r²SCAN with HSE06 band edges predicts that interstitial Ba in BaZnO2 (P3121) (remark: further charges may be stable) has a (+/0) level relative to the valence band maximum of 3.91 eV.

HSE06 hybrid DFT predicts that the Si_O defect in glassy Si₄N₂O₅ (mean over sites) (remark: this method failed its lab check in oxides; a learned potential made the glass; HSE06 spreads holes too much in silica) has a (0/2-) level relative to the valence band maximum of 4.18 eV and a (0/2-) level's depth below the conduction band minimum of 1.28 eV.